Calculated properties

Ba6Ag2Zn (#71); r2SCAN; formation enthalpy: -0.14 eV per atom
alpha-lead tin fluoride; r2SCAN+rVV10; 6s-projected electron count per Pb site in the occupied bands: 1.9; centroid of the occupied Pb 6s PDOS (E_VBM = 0): -5.75 eV; 6p-projected electron count per Pb site in the occupied bands: 0.7; centroid of the occupied Pb 6p PDOS (E_VBM = 0): -4.67 eV; 5s-projected electron count per Sn site in the occupied bands: 1.6; centroid of the occupied Sn 5s PDOS (E_VBM = 0): -3.20 eV
Ba3BiO3Cl3 (Pnma); HSE06; computed band gap: 5.14 eV
LiSrInAs2 (#12); r2SCAN+rVV10; energy offset between the first and second valence bands: 0.24 eV
SiH4Te (Amm2); r2SCAN+rVV10; energy offset between the first and second valence bands: 1.23 eV
Rb2AgMgCl5 (#36); r2SCAN+rVV10; ⟨V_Bader⟩(Rb): 26.6 Å³; ⟨V_Bader⟩(Ag): 24.4 Å³; ⟨V_Bader⟩(Mg): 5.8 Å³; ⟨V_Bader⟩(Cl): 31.6 Å³
Y2Pd6Si (#166); r2SCAN; ⟨V_Bader⟩(Y): 14.5 Å³; ⟨V_Bader⟩(Pd): 19.6 Å³; ⟨V_Bader⟩(Si): 10.6 Å³
RbHfSe3 (#12); HSE06; computed band gap: 0.78 eV
K2MnCl2F4 (I4/mmm); HSE06; computed smallest direct gap: 3.17 eV
KCaCrBr6 (P-31c); r2SCAN+U+rVV10; T_Curie: 3.5 K; mean-field ordering temperature: 4.4 K; θ_CW: 4.4 K; magnon bandwidth W: 1.0 meV; spin wave stiffness D: 6.9 meV Å²; exchange stiffness parameter: 0.03 pJ/m
Sc4NiGa (#11); r2SCAN; ⟨V_Bader⟩(Sc): 13.4 Å³; ⟨V_Bader⟩(Ni): 30.1 Å³; ⟨V_Bader⟩(Ga): 34.0 Å³
Ba2Cr2OSe2F2 (#139); r2SCAN; electronic density of states at the Fermi level N(E_F): 0.081 per eV per atom
YbGa6 (#125); r2SCAN; maximum ρλ over the transport axes: 35.9 ×10⁻¹⁶ Ω m²
TiAsTe (#71); r2SCAN; intraband plasma frequency: 1.61 eV; v_F,rms: 4.34 ×10⁵ m/s; ρ_0λ product: 86.4 ×10⁻¹⁶ Ω m²; minimum plasma frequency: 1.25 eV; highest plasma frequency ω_p in any direction: 1.98 eV; product of bulk resistivity and mean free path (ρ_0λ) along the optimal axis: 60.3 ×10⁻¹⁶ Ω m²
CuGaTeS (Cc); r2SCAN; B/G: 2.04; longitudinal sound velocity: 4.55 km/s; transverse elastic wave velocity v_t: 2.48 km/s; average acoustic velocity: 2.77 km/s; T_Debye: 291 K; κ_ph,min: 0.66 W/m·K
Ca3RhCu (#59); r2SCAN; ⟨V_Bader⟩(Ca): 16.6 Å³; ⟨V_Bader⟩(Rh): 39.9 Å³; ⟨V_Bader⟩(Cu): 36.4 Å³